Computed values

- ZnInY4 in P4/mmm, with the lattice vectors of Y4AuZn: HSE06 lowest zone-centre optic mode frequency (negative when imaginary) 67.59 cm^-1
- ZnNiBaF6 in P312: LDA+U mean atomic volume 14.5 Å³ per atom